Calculations on cubic KMgF₃(110) with a trigonal Se(10-10) overlayer with r2SCAN+rVV10 with HSE06 band edges yield a valence band step from KMgF₃ to Se of 5.19 eV and a conduction band step from KMgF₃ to Se of -3.04 eV.

With r2SCAN+rVV10 with HSE06 band edges, we obtain for the PtSTe/PtTe₂ vdW heterojunction a conduction band step from PtTe₂ to PtSTe of 0.0767 eV.